DFT results

Calculations on rhombohedral RbK2LaI6 (R3) with MACE-MPA-0 (machine-learned potential) yield a C44 of 3.51 GPa, a polycrystalline Poisson's ratio ν (Hill average) of 0.374, a longitudinal wave velocity of the polycrystalline aggregate of 1.923 km/s, a transverse acoustic velocity vT in polycrystalline form of 0.864 km/s and a Debye temperature from elastic constants of 77.14 K.

With EAM (force field), we obtain for trigonal Ti2TaW3 (P3m1) a C44 of 68.73 GPa, a polycrystalline Poisson's ratio ν (Hill average) of 0.298, a longitudinal wave velocity of the polycrystalline aggregate of 4.698 km/s, a transverse acoustic velocity vT in polycrystalline form of 2.518 km/s and a Debye temperature from elastic constants of 326.1 K.